Calculated properties

Q: What does PET-OMAD-S (machine-learned potential) give for wurtzite CdSe in P63mc (-0.8% biaxial strain in the (11-20) plane)?
A: The lowest optical-branch frequency at the BZ center (negative for an imaginary mode) is 30.87 cm⁻¹.

Task: estimate the GFN1-xTB (tight binding) result for CSi₂ in P-3m1, #164.
Answer: modulus of rigidity (Hill average) 65.33 GPa, Hill-averaged Young's modulus 167.7 GPa, single-crystal elastic constant C11 204.9 GPa, single-crystal elastic constant C12 37.86 GPa, single-crystal elastic constant C13 104.5 GPa and single-crystal elastic constant C33 336.0 GPa